Computed values

| Crystal | Symmetry | Case | Functional | Remark | Result |
|---|---|---|---|---|---|
| bare W(110) | - | inhibitor layer of pyrrole (bound by pyrrole → C4H4N* + ½ H2), 1.48 nm² cell | RPBE//r²SCAN+rVV10 | r2SCAN+rVV10 missed its lab check on layers' densities and losses; the full layer is unfavourable at 200 °C and 100 Pa | reaction energy per molecule for raising the grafting density from 4 to 4.7 nm⁻² 0.67 eV; reaction energy per molecule for raising the grafting density from 4.7 to 5.4 nm⁻² 2.08 eV |
| (0001) face of beta-Si3N4 carrying 6.0 OH and 6.0 NH groups per square nanometer | - | etch step (*N)2(*NH)Si(OH) + HF(g) + HF(g) → (*N)2(*NH)SiF + HF(g) + H2O(g) (HF replacing OH, with a second HF as the proton's relay), computational cell spanning 1.50 nm² in the surface plane | r²SCAN+rVV10 | not checked against measurements; the surface is metastable, as it has a lower form | net energy change from isolated reactants to isolated products -0.33 eV |
| gas-phase ion-pair formation e⁻ + Zr(OiPr)2 → Zr(OiPr)⁺ + OiPr⁻ + e⁻ | - | - | r²SCAN-D4//ωB97X-D3(BJ) | not checked against measurements; a ground state's spin is unsure | thermodynamic energy threshold E_thr at 0 K 8.89 eV |
| wurtzite CoO(0001) with 5.7 bridging OH per nm² (a model of cobalt's native oxide) | - | reaction HfCl4 → HfCl3* + Cl* at a full inhibitor layer of acetic acid (bound by AcOH + OH* → C2H3O2* + H2O; 5.7 per nm²), less one molecule per cell,, 1.40 nm² cell, gas at 10 Pa | transition-state theory on r²SCAN+rVV10 | not checked against measurements; from a constrained structure, not a true saddle; other bonds change too; the product can fall back, so it assumes a further step that takes 1 s; with estimated vibrations | common logarithm of the net per-site reaction rate in s⁻¹ at 150 °C, competition from other reactions ignored -2.6; common logarithm of the net per-site reaction rate in s⁻¹ at 250 °C, competition from other reactions ignored -1.9; common logarithm of the net per-site reaction rate in s⁻¹ at 350 °C, competition from other reactions ignored -1.4 |
| clean Co(0001) | - | surface Co atom (bonded to 9 Co, and to O of the adsorbate; 0.1 Å above the adsorbate-free surface's top heavy atom; one of 4 alike) beside reacted H2O2 (split into 2 × OH (on Co)), coverage 1.19 × 10¹⁴ cm⁻² | PBEsol ΔSCF on r²SCAN+rVV10 geometries | its calibration, in a metal, may not carry over; other products may be lower; about the mean of a spin-split line | BE(Co 2p3/2) relative to the Fermi edge with single-line experimental calibration 778.19 eV |
| ZnO | - | cobalt on the zinc site, charge 0, spin 3/2, about C3v symmetry, nucleus: Co with 4 O at 1.97 to 1.99 Å, part of the defect and with the most spin | PBEsol on HSE06 geometries | transition-metal guests' couplings missed their lab check; not a gapped ground state in this method; the orbital term is left out, and may be large | ⁵⁹Co Fermi contact coupling constant -134 MHz; anisotropic ⁵⁹Co hyperfine parameter b (A∥ = a + 2b) -3.25 MHz |
| a single Ru adatom on Mo(110) with Ag in a quarter of its top layer | - | - | GGA-PBEsol | not checked against measurements; the adatom is metastable, as it's lower once it enters or rearranges the surface; the added element's arrangement is assumed | ΔE_hop, easy direction 1.779 eV; E_exch, barrier for swapping with a top-layer atom 1.471 eV |
| perovskite SrTiO3 | - | (001) film at -3% biaxial strain, space group I4cm, pseudocubic axes a ≤ b | LDA | not checked against measurements; omits the quantum motion that keeps real SrTiO3 non-polar | average a-axis polar displacement of titanium atoms 0.000 Å; mean polar off-centring of titanium along the b axis 0.000 Å; average polar displacement of Ti along c 0.116 Å |
| wurtzite GaN | P63mc | Cr on Ga's site, charge +1, 2 unpaired electrons, no free-carrier scattering, averaged over directions | HSE06 (partly with r²SCAN force constants) + T-matrix and Boltzmann transport | the same calculation in r2SCAN missed its lab check on dopants that give free carriers; the defect's scattering is probably a little low; leaves out scattering by the defect's spin or reorientation; the change in the bonds probably reaches beyond the atoms calculated; from a small supercell, whose images affect the defect strongly | phonon thermal conductivity at 300 K and a defect density of 1 × 10¹⁷ cm⁻³ 238 W/m-K; κph (T = 300 K, n_def = 1 × 10¹⁸ cm⁻³) 238 W/m-K; phononic thermal conductivity at 300 K with 1 × 10¹⁹ defects per cubic centimetre 231 W/m-K; 300 K lattice thermal conductivity at a defect density of 1E20 cm-3 191 W/m-K; lattice thermal conductivity (LTC) with 1 × 10^21 defects/cm^3 at T = 300 K 111 W/m-K |
| GaAl7N8 | Cm | Mg on Ga's site, an ordered alloy | DD-RSH-CAM | this method missed its lab check | (-/0) CTL above the VBM 1.26 eV; (-/0) CTL below the CBM 4.73 eV |
| Cu | - | substitutional indium dopant | r²SCAN | the same calculation in PBEsol missed its lab check | relaxation volume ΔV_rel 9.9 Å³; strain derivative of the formation energy under tensile biaxial strain in the (111) plane -129 meV/%; strain derivative of the defect formation energy under uniaxial tension along [100] -17 meV/% |
| CuAu-I ordered In0.5Ga0.5As | - | oxygen on the arsenic site, In and Ga in alternate (001) planes (the real alloy is mostly random), charge +1, atom: As with 2 Ga at 2.41 to 2.49 Å and 2 In at 2.64 to 2.66 Å, 4.6 Å from the defect | HSE06 ΔSCF on r²SCAN geometries | such values missed their lab check; one k-point can split like atoms by about 0.3 eV | ΔBE(As 3d) vs. defect-free bulk 0.38 eV |